First-principles data

non-crystalline InGaZnO4, Ga atom (bonded to 4 O; 2.83 Å from the defect) at an O vacancy holding one H (charge +1; as H on metal; the missing O was bonded to 2 Ga and 1 Zn; nearest metals Ga at 1.8 Å, Zn at 2.0 Å, Ga at 2.8 Å, In at 2.9 Å and In at 3.4 Å)
functional: r2SCAN
remark: such values missed their lab check; a learned potential made the glass; includes a lasting rearrangement of the glass; the sign means little, as η is near 1
quadrupole coupling C_Q of ⁷¹Ga: 17.9 MHz
field-gradient asymmetry η: 0.94

non-crystalline Ga2O3, Ga atom (bonded to 4 O; 3.34 Å from the defect) at interstitial H (charge -1; as H on metal; nearest metals Ga at 1.5 Å, Ga at 2.9 Å, Ga at 2.9 Å, Ga at 3.0 Å and Ga at 3.3 Å)
functional: HSE06 on r²SCAN geometries
remark: such values missed their lab check; a learned potential made the glass; usually not the lowest form at this charge
quadrupole coupling C_Q of ⁷¹Ga: 25.5 MHz

amorphous oxide with a metal composition of In:Ga:Zn = 1:3:6, Ga atom (with a share of the trapped electrons; neighbours O at 1.86, 1.91 and 1.95 Å; nearest metal In at 2.60 Å; 2.54 Å from the defect) at an O vacancy holding one H (charge -1; as H on metal; the missing O was bonded to 2 In, 1 Ga and 1 Zn; nearest metals In at 2.0 Å, Zn at 2.0 Å, Ga at 2.5 Å, In at 2.6 Å and Zn at 3.1 Å)
functional: LAK on r²SCAN geometries
remark: such values missed their lab check; a learned potential made the glass; the structure isn't a minimum in HSE06; metals trap two of the electrons, and in HSE06 such forms are almost never as stable as charge +1; includes a lasting rearrangement of the glass; the sign means little, as η is near 1
quadrupole coupling C_Q of ⁷¹Ga: -22.4 MHz
field-gradient asymmetry η: 0.90

amorphous In-Ga-Zn oxide (In:Ga:Zn = 1:1:2), Ga atom (neighbours O at 1.81, 1.83 and 1.84 Å; H at 1.65 Å; nearest metal Zn at 2.91 Å; 1.65 Å from the defect) at an O vacancy holding one H (charge -1; as H on metal; the missing O was bonded to 1 In, 1 Ga and 2 Zn; nearest metals Zn at 2.0 Å, Ga at 2.0 Å, In at 2.1 Å, Zn at 2.3 Å and Zn at 3.4 Å)
functional: HSE06 on r²SCAN geometries
remark: such values missed their lab check; a learned potential made the glass; it may ionize in a larger cell; metals trap two of the electrons, and in HSE06 such forms are almost never as stable as charge +1; the sign means little, as η is near 1
quadrupole coupling C_Q of ⁷¹Ga: 13.9 MHz
field-gradient asymmetry η: 0.99

amorphous oxide with a metal composition of In:Ga:Zn = 3:1:1, Ga atom (bonded to 4 O; 2.98 Å from the defect) at interstitial H (charge -1; as H on metal; nearest metals Zn at 1.7 Å, In at 1.9 Å, Zn at 2.5 Å, Ga at 3.0 Å and In at 3.1 Å)
functional: LAK on r²SCAN geometries
remark: such values missed their lab check; a learned potential made the glass; usually not the lowest form at this charge
quadrupole coupling C_Q of ⁷¹Ga: 11.2 MHz

amorphous gallium zinc oxide with an atomic Ga:Zn ratio of 5:1, Ga atom (bonded to 4 O; 3.61 Å from the defect) at an O vacancy (charge 0; the missing O was bonded to 2 Ga and 2 Zn; nearest metals Ga at 1.5 Å, Ga at 1.7 Å, Zn at 2.5 Å, Zn at 2.6 Å and Ga at 3.3 Å)
functional: LAK on r²SCAN geometries
remark: such values missed their lab check; a learned potential made the glass
quadrupole coupling C_Q of ⁷¹Ga: 9.4 MHz

amorphous In-Ga-Zn oxide (In:Ga:Zn = 1:3:2), Ga atom (bonded to 4 O; 2.78 Å from the defect) at an O vacancy (charge +2; the missing O was bonded to 1 Ga and 2 Zn; nearest metals Zn at 2.4 Å, Zn at 2.6 Å, Ga at 2.8 Å, Ga at 3.4 Å and Ga at 3.4 Å)
functional: HSE06 on r²SCAN geometries
remark: such values missed their lab check; a learned potential made the glass
quadrupole coupling C_Q of ⁷¹Ga: 33.7 MHz

amorphous oxide with a metal composition of In:Ga:Zn = 2:1:1, Ga atom (bonded to 4 O; 2.96 Å from the defect) at interstitial H (charge -1; as a hydroxyl; nearest metals Zn at 2.5 Å, Zn at 2.6 Å, Ga at 2.7 Å, In at 2.8 Å and Ga at 3.0 Å)
functional: LAK on r²SCAN geometries
remark: such values missed their lab check; a learned potential made the glass; the structure isn't a minimum in HSE06; metals trap two of the electrons, and in HSE06 such forms are almost never as stable as charge +1; includes a lasting rearrangement of the glass
quadrupole coupling C_Q of ⁷¹Ga: 12.0 MHz

amorphous In-Ga oxide (In:Ga = 1:2), Ga atom (bonded to 4 O; 3.20 Å from the defect) at an O vacancy (charge 0; the missing O was bonded to 4 Ga; nearest metals Ga at 1.8 Å, Ga at 2.1 Å, Ga at 2.3 Å, Ga at 2.3 Å and Ga at 3.2 Å)
functional: r2SCAN
remark: such values missed their lab check; a learned potential made the glass
quadrupole coupling C_Q of ⁷¹Ga: -23.9 MHz
field-gradient asymmetry η: 0.50

amorphous oxide with a metal composition of In:Ga:Zn = 2:2:1, Ga atom (bonded to 4 O at 1.79 to 1.99 Å), non-defective cell, melt-quench realization 7
functional: r2SCAN
remark: such values missed their lab check; a learned potential made the glass
quadrupole coupling C_Q of ⁷¹Ga: 30.6 MHz
field-gradient asymmetry η: 0.71

amorphous indium gallium oxide with an atomic In:Ga ratio of 1:1, Ga atom (bonded to 4 O at 1.82 to 1.84 Å), non-defective cell, melt-quench realization 4
functional: r²SCAN with semicore states
remark: such values missed their lab check; a learned potential made the glass; the sign means little, as η is near 1
quadrupole coupling C_Q of ⁷¹Ga: 5.6 MHz

amorphous oxide with a metal composition of In:Ga:Zn = 2:1:3, Ga atom (bonded to 4 O; to 5 O without the defect; 2.52 Å from the defect) at an O vacancy (charge +2; the missing O was bonded to 1 In, 1 Ga and 2 Zn; nearest metals Zn at 2.1 Å, Zn at 2.2 Å, In at 2.4 Å, Ga at 2.5 Å and In at 3.0 Å)
functional: r2SCAN
remark: such values missed their lab check; a learned potential made the glass
quadrupole coupling C_Q of ⁷¹Ga: -31.0 MHz
field-gradient asymmetry η: 0.65

amorphous In-Ga oxide (In:Ga = 1:5), Ga atom (bonded to 4 O; 3.33 Å from the defect) (the lower in coupling of 2 such) at an O vacancy (charge +2; the missing O was bonded to 3 Ga; nearest metals Ga at 2.0 Å, Ga at 2.1 Å, Ga at 2.5 Å, In at 3.0 Å and Ga at 3.3 Å)
functional: LAK on r²SCAN geometries
remark: such values missed their lab check; a learned potential made the glass; the sign means little, as η is near 1
quadrupole coupling C_Q of ⁷¹Ga: -18.0 MHz

amorphous oxide with a metal composition of In:Ga:Zn = 1:4:1, Ga atom (bonded to 4 O at 1.84 to 1.88 Å), non-defective cell, melt-quench realization 1
functional: r²SCAN with semicore states
remark: such values missed their lab check; a learned potential made the glass
quadrupole coupling C_Q of ⁷¹Ga: 9.0 MHz

amorphous oxide with a metal composition of In:Ga:Zn = 1:2:1, Ga atom (bonded to 4 O at 1.83 to 1.88 Å) (the lower in coupling of 2 such), non-defective cell, melt-quench realization 4
functional: r2SCAN
remark: such values missed their lab check; a learned potential made the glass
quadrupole coupling C_Q of ⁷¹Ga: 11.5 MHz
field-gradient asymmetry η: 0.58

amorphous gallium zinc oxide with an atomic Ga:Zn ratio of 1:2, Ga atom (bonded to 4 O; 3.85 Å from the defect) at an O vacancy (charge 0; the missing O was bonded to 1 Ga and 2 Zn; nearest metals Ga at 1.5 Å, Zn at 1.6 Å, Zn at 2.0 Å, Ga at 3.1 Å and Zn at 3.6 Å)
functional: HSE06 on r²SCAN geometries
remark: such values missed their lab check; a learned potential made the glass
quadrupole coupling C_Q of ⁷¹Ga: 10.1 MHz